Compound, System, Theory, Remark, Result
vapor-phase ligand redistribution RhCl(CO)2 + Al(N(CH3)2)3 → Rh(N(CH3)2)(CO)2 + Al(N(CH3)2)2Cl, -, collision-limit rate theory on r²SCAN-D4//ωB97X-D3(BJ), "not checked against measurements; no saddle was found, and the real rate may be far lower; the pair may be trapped as a complex", log10 of an upper limit on the rate constant (cm³ molecule⁻¹ s⁻¹) at 100 °C in the high-pressure limit -9.6; log10 of an upper limit on the rate constant (cm³ molecule⁻¹ s⁻¹) at 200 °C in the high-pressure limit -9.6; log10 of an upper limit on the rate constant (cm³ molecule⁻¹ s⁻¹) at 300 °C in the high-pressure limit -9.5; log10 of an upper limit on the rate constant (cm³ molecule⁻¹ s⁻¹) at 400 °C in the high-pressure limit -9.5
β-Si3N4(0001) with 6.0 OH/nm² and 6.0 NH/nm², "reaction O-[C3H9Si]* + MoCl5 → O-MoCl4* + [C3H9Si]Cl at a full inhibitor layer of (dimethylamino)trimethylsilane (bound by SiMe3(NMe2) + H* → SiC3H9* + C2H7N; 2.0 per nm²), 10 Pa gas pressure, 1.50 nm² cell", transition-state theory on rev-vdW-DF2//r²SCAN+rVV10, "not checked against measurements; from a constrained structure, not a true saddle; the separated products may be too high; the slab has a lower form; with estimated vibrations", "log10(r_net / s⁻¹) per site at 250 °C, competing reactions neglected -17.4; log10(r_net / s⁻¹) per site at 400 °C, competing reactions neglected -13.7; log10(r_net / s⁻¹) per site at 550 °C, competing reactions neglected -11.2"
dimerized (100) surface of Si0.5Ge0.5 with (2×1) periodicity and one hydrogen atom adsorbed on each dimer atom, "O atom (in C5H9O2; bonded to H and C; donating an H bond to O) of reacted acetylacetone (enol) (turned into C5H9O2 (with H from the slab, on Si)), adsorbed at an areal density of 0.82/nm²", PBEsol ΔSCF on r²SCAN+rVV10 geometries, not checked against measurements; one random arrangement of the alloy; other products may be lower, core-level O 1s binding-energy shift (relative to O bonded to H and C in gaseous Hacac) -1.37 eV
amorphous In-Ga-Zn oxide (In:Ga:Zn = 5:1:3), "O atom (bonded to 2 In and 2 Zn at 2.05 to 2.19 Å), defect-free, quenched sample 1", r²SCAN with semicore states, "such values missed their lab check; a learned potential made the glass; the sign means little, as η is near 1", ¹⁷O quadrupolar coupling constant C_Q 2.44 MHz
an extra H atom in amorphous Ni50Zr50, "mean over cells, without zero-point energy", PBEsol on rescaled r²SCAN geometries, the same calculation in r2SCAN missed its lab check on diffusion barriers; for H in metallic glasses such barriers are mostly above the measured ones; a learned potential made the glass, permeation activation energy E_P per atom with respect to H2 gas -0.27 eV
"gas-phase electron–GaF2(NH2) collision process yielding the GaF(NH2)⁺ fragment ion, a neutral F atom and 2 free electrons", -, CCSD(T)//ωB97X-D3(BJ), not checked against measurements, thermochemical onset at 0 K 13.38 eV
bixbyite Y2O3, "N_O, charge +3, spin 1, about C1 symmetry, nucleus: Y with 5 O at 2.15 to 2.38 Å and 1 N at 2.45 Å, 2.45 Å from the atom with the most spin", DD-PBE0 on HSE06 geometries, this charge is never the stable one; the isotropic part lacks core polarization, ⁸⁹Y isotropic hyperfine coupling constant 4.39 MHz; anisotropic ⁸⁹Y hyperfine parameter b (A∥ = a + 2b) -2.19 MHz
a-SiO2 with one OH per six Si and one extra La atom, E_F at midgap, HSE06 on r²SCAN geometries, not checked against measurements; the glass is a bond-switching model, most stable charge state 1 e
adsorbate-free Ru(0001), "B atom (bonded to 3 H, and to 3 Ru of the surface) of intact adsorbed BH3, adsorbed at an areal density of 0.99/nm²", r²SCAN ΔSCF on r²SCAN+rVV10 geometries, not checked against measurements, "ΔBE(B 1s) vs. B bonded to 3 H in gas-phase BH3, after adding the work function Φ of the adsorbate-free surface -4.02 eV; initial-state contribution to ΔCEBE(B 1s) w.r.t. B bonded to 3 H in an isolated BH3 molecule, with the work function φ of the adsorbate-free slab added 1.20 eV; screening contribution ΔE_scr to the B 1s XPS shift from B with 3 H nearest neighbours in BH3 vapour, after adding the surface's pre-adsorption work function -5.22 eV"
one Sn atom on freestanding single-layer h-BN with an isolated B monovacancy, in its adsorbed configuration, r²SCAN+rVV10, this method missed its lab check, out-of-plane distance from the center plane of the sheet 1.41 angstrom
O(2×1)/Mo(110) with threefold-hollow adsorption at θ_O = 0.5, "O atom (bonded to C, and to 2 Mo of the surface) of intact adsorbed tBuCOOH, adsorbed at an areal density of 0.89/nm²", RPBE ΔSCF on r²SCAN+rVV10 geometries, "its lab check passed, but had no case like this", O 1s core-electron binding energy (CEBE) from E_F on a scale anchored to one measured line 532.55 eV
fifth intermediate in the aqueous oxidation of the Ga-As bond of GaCl2(H2O)-AsH2 (a cluster model of GaAs) by Br2, "3 further explicit waters, etchant at 1 mol/L, multistep oxidation; at this point: with the bond whole and a new group other than water on the metal after the oxidant has split", ωB97M-V/SMD//B3LYP-D4, -, Ga-As Wiberg bond order (bond to the leaving group) 0.69; central Ga atomic charge (IAO) 0.62 e; partial charge on the leaving arsenic from intrinsic atomic orbital analysis 0.89 e; Ga-Br Wiberg bond order (new bond) 0.89